DFT results

compound	symmetry	theory	direct-transition absorption onset at α = 10 × 10⁴ cm⁻¹ [eV]	589 nm absorption coefficient due to k-conserving transitions [per μm]	maximum theoretical PV efficiency for a 0.5-micrometer-thick absorber (direct absorption only) [%]
Sc2(CO3)3	I213	r2SCAN shifted to the HSE06 gap	6.61	0.00	0.0